First-principles data

* Zn₈Ge₈Te₇SeO₄₈ in P312: r²SCANh net moment 0.00 μB/atom